Simulation summary

When Al3Si2As3 in Pmn21, orthorhombic is calculated with derived from a search for surface states (r2SCAN), the share of the crystal's semilocal gap that the face keeps is 80 %.
We ran derived from a search for surface states (r2SCAN) on MgZnBe2Te4 in Pc, monoclinic (remark: may differ on a face or cut of like energy) and found that its share of the crystal's semilocal gap that the face keeps is 96 %.
We ran derived from a search for surface states (r2SCAN) on BeGeN2 in Pmc21 and found that its share of the crystal's semilocal gap that the face keeps is 99 %.
We ran derived from a search for surface states (r2SCAN) on CaMg2AsP in P3m1, trigonal and found that its share of the crystal's semilocal gap that the face keeps is 100 %.
We ran derived from a search for surface states (r2SCAN) on RaAgAuGeS4 in P21, monoclinic and found that its share of the crystal's semilocal gap that the face keeps is 100 %.
When Mg4InSbTe4 in Imm2, orthorhombic is calculated with derived from a search for surface states (r2SCAN) (remark: may differ on a face or cut of like energy), the share of the crystal's semilocal gap that the face keeps is 98 %.
When Cu2Al2Te3Se in C2 is calculated with derived from a search for surface states (r2SCAN) (remark: may differ on a face or cut of like energy), the share of the crystal's semilocal gap that the face keeps is 100 %.
We ran derived from a search for surface states (r2SCAN) on BaGa2Te4 in I422, tetragonal and found that its share of the crystal's semilocal gap that the face keeps is 100 %.
When ScAl7N8 in Cm, monoclinic is calculated with derived from a search for surface states (r2SCAN), the share of the crystal's semilocal gap that the face keeps is 50 %.
We ran derived from a search for surface states (r2SCAN) on Mg2CdZn2S5 in P21, monoclinic (remark: may differ on a face or cut of like energy) and found that its share of the crystal's semilocal gap that the face keeps is 100 %.
When rocksalt CaO in Fm-3m, cubic is calculated with derived from a search for surface states (r2SCAN), the share of the crystal's semilocal gap that the face keeps is 83 %.
We ran derived from a search for surface states (r2SCAN) on monoclinic CaC2-II and found that its share of the crystal's semilocal gap that the face keeps is 88 %.